compound, case, functional, peak retarding force on the recoiling indium atom [eV/Å], upward displacement of the In atom at maximum force [Å], ejection angle from the surface normal as the In clears the surface [degrees], lateral kinetic energy of the In atom as it clears the surface [eV], slab KE as In clears the surface [eV], max. displacement in the slab as the In gets clear [Å]
bare In0.5Ga0.5As(110), "recoil ejection of In from the surface, kick along the outward normal to the In atom, which has 3 In-As bonds to the surface and lies 0.71 Å below the highest atom, 1.46 nm² cell at 0 K, one trajectory after a recoil of 6.059 eV", r2SCAN molecular dynamics, 2.15, 0.97, 5, 0.01, 0.69, 0.68